Calculated properties

When NaAlSi in P4/nmm is calculated with GGA-PBE, the density of states within about 0.4 eV of the Fermi energy is 0.147 states/eV per atom.
We ran WC on Se at the Bi position (Se_Bi) in zinc-blende GaBi in F-43m (6.25% Se doping) and found that its density of states within about 0.4 eV of the Fermi energy is 0.132 states/eV per atom.
When NbVCO in R3m is calculated with revTPSS, the density of states within about 0.4 eV of the Fermi energy is 0.467 states/eV per atom.
When TaNbRu6 in C2/m is calculated with GGA-PBE, the density of states within about 0.4 eV of the Fermi energy is 1.038 states/eV per atom.
We ran GGA-PBE on a neutral Ir-on-W antisite defect (Ir_W) in WIrO4 in Cmmm (24-atom host supercell) and found that its density of states within about 0.4 eV of the Fermi energy is 0.334 states/eV per atom.
We ran rev-vdW-DF2 on Mn5Si3-type Y5Si3 and found that its density of states within about 0.4 eV of the Fermi energy is 0.660 states/eV per atom.
We ran GGA-PBEsol on Sr at the Ba position (Sr_Ba) in Ba2ZrRuO6 in P4/mmm (substituted fraction x = 1/8) and found that its density of states within about 0.4 eV of the Fermi energy is 0.379 states/eV per atom, its spin polarization near EF is -2.16 %, its total spin magnetic moment of the cell is 4.578 Bohr magnetons and its maximum spin magnetic moment on a single atom is 0.607 Bohr magnetons.
When Si substituting for As in SrCo2As2 in I4/mmm (25% Si) is calculated with GGA-PBE, the density of states within about 0.4 eV of the Fermi energy is 0.670 states/eV per atom, the spin polarization near EF is 12.35 %, the total spin magnetic moment of the cell is 2.368 Bohr magnetons and the maximum spin magnetic moment on a single atom is 0.590 Bohr magnetons.
When Nb6AlIn in Pm-3 is calculated with GGA-PBE, the density of states within about 0.4 eV of the Fermi energy is 1.287 states/eV per atom and the frequency of the highest optical mode at Γ in the computed cell is 271.7 cm⁻¹.
We ran GGA-PBE on PtCo3Al4 in P4/mmm and found that its density of states within about 0.4 eV of the Fermi energy is 0.433 states/eV per atom.
When P at the C position (P_C) in NbC in I4/mmm ((001)-oriented, in-plane biaxial strain of +1.6%, 1 of 16 sites doped) is calculated with LAK, the density of states within about 0.4 eV of the Fermi energy is 0.324 states/eV per atom.
We ran GGA-PBE on a two-dimensional structure of Y2C2IBr and found that its density of states within about 0.4 eV of the Fermi energy is 0.247 states/eV per atom.
When YAg4In in F-43m is calculated with GGA-PBE, the density of states within about 0.4 eV of the Fermi energy is 0.140 states/eV per atom.
We ran GGA-PBEsol on Mo at the W position (Mo_W) in TiW2CN2 in P-6m2 (substituted fraction x = 1/8) and found that its density of states within about 0.4 eV of the Fermi energy is 0.250 states/eV per atom.
When a neutral Pd vacancy (V_Pd) in L12 ScPd3 in Pm-3m (32-atom host supercell) is calculated with GGA-PBEsol (remark: doubtful), the density of states within about 0.4 eV of the Fermi energy is 0.511 states/eV per atom.
When a neutral Nb vacancy (3-fold site) in Nb4C3 in R-3m (28-atom cell) is calculated with GGA-PBEsol, the density of states within about 0.4 eV of the Fermi energy is 0.386 states/eV per atom.
When SnGe in P3m1 is calculated with revPBE+D3(BJ), the density of states within about 0.4 eV of the Fermi energy is 0.121 states/eV per atom.
When TaNbN2 in Pmm2 is calculated with GGA-PBEsol, the density of states within about 0.4 eV of the Fermi energy is 0.095 states/eV per atom.
We ran GGA-PBE on Mn at the Ni position (Mn_Ni) (next to 12 Ni) in Fe2Ni3 in R-3m (16.7% Mn doping) and found that its density of states within about 0.4 eV of the Fermi energy is 1.305 states/eV per atom, its spin polarization near EF is -29.91 %, its total spin magnetic moment of the cell is 14.74 Bohr magnetons and its maximum spin magnetic moment on a single atom is 2.579 Bohr magnetons.
We ran r²SCAN on a neutral Cu vacancy (V_Cu) in Be4CuCd in F-43m (24-atom host supercell) (remark: doubtful) and found that its density of states within about 0.4 eV of the Fermi energy is 0.141 states/eV per atom.
When rock-salt SnP in Fm-3m is calculated with r²SCAN (remark: doubtful), the density of states within about 0.4 eV of the Fermi energy is 0.307 states/eV per atom.
When Zr at the Hf position (Zr_Hf) in cubic Laves phase HfFe2 (12.5% Zr doping) is calculated with GGA-PBE, the density of states within about 0.4 eV of the Fermi energy is 0.814 states/eV per atom, the spin polarization near EF is -10.16 %, the total spin magnetic moment of the cell is 25.62 Bohr magnetons and the maximum spin magnetic moment on a single atom is 1.880 Bohr magnetons.
When Ti2OSSe in P-6m2 is calculated with vdW-DF-C09, the density of states within about 0.4 eV of the Fermi energy is 0.646 states/eV per atom.
When Hf5TiN6 in P-3m1 is calculated with GGA-PBE, the density of states within about 0.4 eV of the Fermi energy is 0.326 states/eV per atom.